First-principles data

Calculations on Ba1 O5 Zr2 [#62] with the study of doping limits (r²SCAN, against HSE06's band edges) yield an n-type Fermi-level pinning position below the conduction band edge of 0.60 eV and a p-type pinning energy relative to the VBM of 1.51 eV.

Calculations on a (110)-oriented surface of Ga1 Nb5 Sn2 [#140] with r2SCAN yield an E_surf of 1.90 J/m².

Calculations on a (10-11)-oriented surface of Au2 Nd2 Zn15 [#166] with r2SCAN yield an E_surf of 1.22 J/m².

Calculations on radium replacing yttrium in Mo4 O15 Y2 [#14] with the study of a defect (r²SCAN, against HSE06's band edges, with one trapped carrier's self-interaction removed) yield a defect formation energy E_f (EF at midgap, most favorable chemical potentials) of 2.28 eV.